Calculated properties

The V_{Sn}^{0} defect (next to 4 Se) in S2Se2SnZr (space group P-4) (supercell of 24 atoms) was studied in DFT (r2SCAN), where its mean outward NN displacement Δr around the defect equals -0.827 Å and its maximum atomic displacement in the host lattice equals 1.190 Å.
Within DFT (r2SCAN), the Sb_{Ru}^{0} defect in half-Heusler HfRuSb (24-atom cell, chemical potentials of the pure elements) is found to have an energy of formation of 0.74 eV.
Within DFT (r2SCAN), IrO6PoRb (space group P312) (remark: doubtful) is found to have a minimum interatomic distance of 1.929 Å.
Within r2SCAN+rVV10, the Br_{S} defect (site 8 of 10) in hafnium zirconium titanium sulfide (Hf2ZrTi2S10) (space group P3m1) (1/30 substitution) is found to have a lattice constant a of 3.559 Å, a c-axis length of 29.18 Å, a mean distance between the dopant and its 3 nearest neighbours of 2.779 Å and a ΔV_atom/V_atom of 0.320 %.